compound & space group & case & functional & remark & transition level ε(4+/3+) measured from the VBM [eV] & transition level ε(4+/3+) measured down from the CBM [eV] \\
\hline
WO3 & P21/c & interstitial Pd & DD-RSH-CAM & a lower state may be missing; less sure for a partly filled d or f shell; this method missed its lab check & 1.71 & 2.15 \\